N at the Σ11 (113)[1-10] symmetric tilt grain boundary in fcc Ir, interstitial segregant, 2.72 atoms/nm² of boundary; DFT-r2SCAN; minimum N-Ir distance 1.95 Å; Bader charge on the nitrogen solute -0.98 e; solute-induced expansion normal to the boundary (relative to the clean boundary) 0.11 Å